DFT results

According to rev-vdW-DF2, Ag4Cl (Cmcm, No. 63) has a density of 7.96 g/cm³, an energy above competing phases of 54 meV/atom and a states at Fermi level of 0.19 per eV per atom.